Simulation summary

r2SCAN+D3(BJ)-ATM+SOC gives a neutral Bi vacancy in CaBi in P4/mmm (32-atom cell) a DOS within ~0.4 eV of E_F of 0.379 states/eV per atom.

hybrid DFT (HSE06) predicts that Lu₅ScIrO₁₂ in P1, No. 1 has an E_form of -3.05 eV per atom.

hybrid DFT (HSE06) predicts that a neutral O vacancy (next to 2 Ta) in Pb2FeTaO6 in Amm2 (30-atom cell) (remark: not the ground state) has a calculated maximum bandgap in the neighbourhood of the Fermi energy of 1.213 eV, a calculated energy gap between occupied and unoccupied states of 1.213 eV, a total magnetic moment per cell of 13 μB and a largest atomic spin magnetic moment of 4.061 μB.

r2SCAN+rVV10 gives a neutral Ti vacancy (site 1 of 3) in Ti5Mn4Co in P4/mmm (40-atom cell, from the pure elements) (remark: doubtful: it includes the strain energy of another functional's geometry) a ΔE_f of 2.94 eV.